Formula	Case	Method	Remark	Result
monoclinic HfO2(001) on amorphous SiO2	Hf atom (bonded to 5 O at 2.02 to 2.44 Å and 1 Hf at 3.73 Å; 2.1 Å from the defect's centre; 1.5 Å into the monoclinic HfO2 from the interface) at an O vacancy (charge -2; 1.8 Å into the monoclinic HfO2 from the interface) in a stack	PBEsol ΔSCF on HSE06 geometries	atoms' shifts narrowly missed their lab check; one small model of the interface; a final state kept from drawing electrons into an empty level; the frozen core made Hf's shifts 21% too large in test molecules	E_B(Hf 4f) − mean E_B(Hf 4f, interior of defect-free monoclinic HfO2) -1.36 eV; initial-state binding-energy shift ΔE_init of Hf 4f w.r.t. the interior average of pristine monoclinic-phase HfO2 -0.61 eV; Hf 4f final-state shift relative to the mean line of the defect-free monoclinic HfO2 interior -0.75 eV
H interstitial in an amorphous In-Zn mixed oxide (In:Zn = 1:3 by moles of metal)	average over sites	DD-PBE0	a learned potential made the glass; not checked against measurements; some of its traps are shallow in r2SCAN, and may ionise in a larger cell	E_c − ε(+1/-1) -0.68 eV; E_CBM − ε(+1/-1), with any energy-lowering hop made in each charge state -0.66 eV; E_CBM − ε(+1/-1) (hydride only for q = -1) -0.79 eV
Si(100)-(2×1), with one Cl on each dimer atom	etch step (*Ge)2SiCl2 + Cl(g) → (*Ge)SiCl3 + *Ge• (Cl• breaking the Si-Ge back bond, from the Si side; once the site has reacted with 1 Cl2; Ge in place of two of the site's Si neighbours), 1.18 nm² cell	HSE06-D3(BJ)//r2SCAN+rVV10	not checked against measurements; includes the strain of a crowded layer; the path was followed in a higher electronic state; without the halogen atom's spin-orbit coupling	energy of reaction, separated reactants to product -2.66 eV
α-cristobalite SiO2(101) with OSiMe3 and OH coverages of 2.4 and 2.4 nm⁻²	O atom (in C3H6O2; bonded to H and C) of reacted EtCOOH (turned into C4H9O2 (with CH3 from the slab, on Si)), surface coverage 0.61 nm⁻²	PBEsol ΔSCF on r2SCAN+rVV10 geometries	its lab check passed, but had no case like this; one of several forms of this termination; other products may be lower	O 1s XPS peak position on a binding-energy scale zeroed at the adsorbate-free surface's vacuum level and calibrated with one measured line 537.62 eV; E_B(O 1s) − E_B(substrate O 1s) 0.39 eV
CaTiO3 (perovskite)	(110) film at +2% biaxial strain, space group Pna21, pseudocubic axes a ≤ b	r2SCAN+rVV10	not checked against measurements	unit-cell edge length a 3.812 Å; lattice parameter b 3.812 Å; c-axis lattice constant 3.885 Å; cell volume divided by the number of formula units 56.41 Å3; ⟨B–X–B⟩ angle (B = octahedral cation, X = bridging anion) 154.1 deg; greatest deviation of any interaxial angle from 90° 2.2 deg
hexagonal 2H-MoS2 (P63/mmc) with Mo sites 2% occupied by Ta (3.7×10²⁰ dopants/cm³)	bulk layered crystal, periodic array of neutral dopants, at the undoped r2SCAN+rVV10 lattice, site symmetry -6m2	r2SCAN+rVV10	not checked against measurements	average Ta nearest-neighbor distance 2.439 Å; displacement of the Ta atom from its ideal lattice site 0.00 Å; mean undoped-host bond length at the substitution site 2.405 Å
amorphous InGaZnO4 (cooled at 3 K/ps)	Ga atom (bonded to 5 O; 3.64 Å from the defect) at an O vacancy (charge 0; the missing O was bonded to 2 In, 1 Ga and 1 Zn; nearest metals Ga at 1.5 Å, Zn at 1.8 Å, In at 2.0 Å, In at 2.5 Å and Zn at 3.3 Å)	DFT (r2SCAN)	not checked against measurements; a learned potential made the glass; with the core hole its sign may differ	initial-state ΔBE(Ga 1s) vs. the Ga mean in the defect-free film 0.36 eV; change in the atom's initial-state Ga 1s binding energy on introducing the defect 0.06 eV
amorphous In-Ga oxide (In:Ga = 1:5)	O atom (bonded to 1 In and 2 Ga; 3.97 Å from the defect) at an O vacancy holding one H (charge +1; as H on metal; the missing O was bonded to 3 Ga; nearest metals Ga at 2.0 Å, Ga at 2.2 Å, Ga at 2.7 Å, Ga at 3.0 Å and Ga at 3.3 Å)	DFT (r2SCAN)	such values missed their lab check; a learned potential made the glass; includes a lasting rearrangement of the glass	NQCC C_Q for ¹⁷O 5.72 MHz; EFG tensor asymmetry 0.73